According to r2SCAN, a sheet of SnGeSe₂ (uniaxial ε = +2% along the shortest lattice translation) (remark: doubtful: it relaxed to a cell whose proportions differ from the given one's by over 8%) has a strain energy of 0.972 meV per atom and a 2D uniaxial stress σ (positive in tension) of 0.319 N/m.

At the PBEsol level, Ba₂SrTi₃O₉ in P4mm ((100) biaxial strain, ε = +1.5%) shows a strain energy of 3.970 meV per atom and an avg. in-plane stress (+ = tension) of 3.391 GPa.

At the MACE-MPA-0 (machine-learned potential) level, Ti₄CoNi₃Si₄ in Pm ((001) biaxial strain, ε = +1%) shows a strain energy of 2.085 meV per atom and an avg. in-plane stress (+ = tension) of 2.494 GPa.

According to LDA, TaNbN2 in P-6m2 (+4.5% uniaxial strain along [11-20], other dimensions held) (remark: doubtful) has a strain energy of 38.88 meV per atom.

At the PBEsol level, Cd₃TeS₂ in Cmc2₁ (uniaxial ε_[100] = +3.6%, ε_⊥ = 0) shows a strain energy of 7.422 meV per atom and a stress along the uniaxial loading direction (positive for tension) of 2.597 GPa.

At the LDA level, In₂GaSb₃ in P3m1 ((0001) biaxial strain, ε = +1%) shows a strain energy of 2.051 meV per atom and an avg. in-plane stress (+ = tension) of 0.977 GPa.

At the PET-OMat-S (machine-learned potential) level, 24R-SiC in R3m (+4.5% shear strain between [1-100] and [0001]) shows a strain energy of 10.49 meV per atom and a τ_shear of 7.075 GPa.

According to LDA, SnGeSeTe in R3m (uniaxial [0001] strain of +2%) has a strain energy of 1.293 meV per atom and a stress along the uniaxial loading direction (positive for tension) of 0.781 GPa.

According to BKS (force field), orthorhombic tridymite (SiO₂) in C222₁ (uniaxial [100] strain of -0.8%) has a strain energy of 0.163 meV per atom and a stress along the uniaxial loading direction (positive for tension) of -0.453 GPa.

According to PET-OMAD-S+D3(BJ) (machine-learned potential), Bi₆TeSe₅ in P3m1 (-1.5% biaxial strain in (0001), no Poisson relaxation) has a strain energy of 4.194 meV per atom and an avg. in-plane stress (+ = tension) of -1.663 GPa.

At the GFN1-xTB (tight binding) level, GeSi5 in Cm (+1.2% biaxial strain in the (001) plane) shows a strain energy of 3.147 meV per atom and an avg. in-plane stress (+ = tension) of 1.714 GPa.

At the MACE-MPA-0 (machine-learned potential) level, HfTiB₄ in P6/mmm (uniaxial [0001] strain of +3.6%) shows a strain energy of 16.31 meV per atom and a stress along the uniaxial loading direction (positive for tension) of 14.95 GPa.

According to MACE-MPA-0 (machine-learned potential), Ge₂N₂O in Cmc2₁ ((100) biaxial strain, ε = +1.2%) has a strain energy of 2.240 meV per atom and an avg. in-plane stress (+ = tension) of 2.078 GPa.

At the Stillinger-Weber (force field) level, CdHgZnS₃ in Imm2 ([001], [100] shear strain component = +4.5%) shows a strain energy of 4.473 meV per atom and a τ_shear of 1.438 GPa.

At the PET-OMat-S (machine-learned potential) level, Na₂MgSn in P6₃/mmc (+3% biaxial strain in (0001), no Poisson relaxation) shows a strain energy of 10.96 meV per atom and an avg. in-plane stress (+ = tension) of 1.931 GPa.

At the PBE+D3(BJ) level, β-GaS ((0001) biaxial strain, ε = -0.8%) shows a strain energy of 1.354 meV per atom and an avg. in-plane stress (+ = tension) of -1.109 GPa.

According to MACE-MPA-0 (machine-learned potential), BaCaTi₂O₆ in P4mm (uniaxial [110] strain of +1%) has a strain energy of 0.661 meV per atom and a stress along the uniaxial loading direction (positive for tension) of 1.696 GPa.

At the PET-MAD-S 1.6 (machine-learned potential) level, CuO in P4₂/mmc (uniaxial [110] strain of -2%) shows a strain energy of 0.047 meV per atom and a stress along the uniaxial loading direction (positive for tension) of -0.148 GPa.

According to MEAM (force field), MnFeNi₆ in P4/mmm ((001) biaxial strain, ε = -0.75%) has a strain energy of 0.996 meV per atom and an avg. in-plane stress (+ = tension) of -1.913 GPa.

According to r2SCAN, Cd3Zn5S8 in P3m1 (+3% uniaxial strain along [1-100], other dimensions held) has a strain energy of 5.501 meV per atom and a stress along the uniaxial loading direction (positive for tension) of 2.878 GPa.

At the GFN1-xTB (tight binding) level, Al₅GaP₆ in P31m ((0001) biaxial strain, ε = -0.8%) shows a strain energy of 1.371 meV per atom and an avg. in-plane stress (+ = tension) of -1.304 GPa.

At the PBEsol level, Pt3Cd3Sn2 in Pm (-2% biaxial strain in the (001) plane) (remark: doubtful) shows a strain energy of 4.994 meV per atom.

According to PET-OMat-S (machine-learned potential), SnGeSi₄ in Imm2 (-2.25% biaxial strain in (001), no Poisson relaxation) has a strain energy of 12.68 meV per atom and an avg. in-plane stress (+ = tension) of -4.068 GPa.

According to PET-OMat-S (machine-learned potential), GeSi₂N₄ in Pm (+2% biaxial strain in (001), no Poisson relaxation) has a strain energy of 13.55 meV per atom and an avg. in-plane stress (+ = tension) of 9.230 GPa.

According to PET-MAD-S 1.6 (machine-learned potential), Cu3AsSe4 in I-42m (-1.5% uniaxial strain along [100]) has a strain energy of 0.584 meV per atom and a stress along the uniaxial loading direction (positive for tension) of -0.618 GPa.

At the PBEsol level, PdAuSn₆Bi₂ in P2 ((100) biaxial strain, ε = -1.2%) shows a strain energy of 1.872 meV per atom and an avg. in-plane stress (+ = tension) of -0.944 GPa.

According to PBE+D3(BJ), In₃GaSe₄ in P3m1 ((10-10) biaxial strain, ε = -1%) has a strain energy of 0.998 meV per atom and an avg. in-plane stress (+ = tension) of -0.586 GPa.

According to Stillinger-Weber (force field), Zn₃S₂Se in P3m1 ((0001) biaxial strain, ε = +2%) has a strain energy of 6.748 meV per atom and an avg. in-plane stress (+ = tension) of 2.611 GPa.

At the MACE-MPA-0 (machine-learned potential) level, Co₂SnSi in Imm2 ((100) biaxial strain, ε = -1%) shows a strain energy of 2.654 meV per atom and an avg. in-plane stress (+ = tension) of -2.886 GPa.

According to PET-OMat-S+D3(BJ) (machine-learned potential), Cd₂OS in P3m1 ((0001) biaxial strain, ε = +1.2%) has a strain energy of 1.708 meV per atom and an avg. in-plane stress (+ = tension) of 1.067 GPa.

At the PBE level, CaMg₂Sb₂ in P-3m1 (uniaxial [11-20] strain of -1%) shows a strain energy of 0.603 meV per atom and a stress along the uniaxial loading direction (positive for tension) of -0.659 GPa.

According to CHGNet 0.3.0 (machine-learned potential), a sheet of CuCl₂ (+1% in-plane biaxial strain) has a strain energy of 0.818 meV per atom and a mean in-plane stress (σ_xx + σ_yy)/2 (negative in compression) of 0.286 N/m.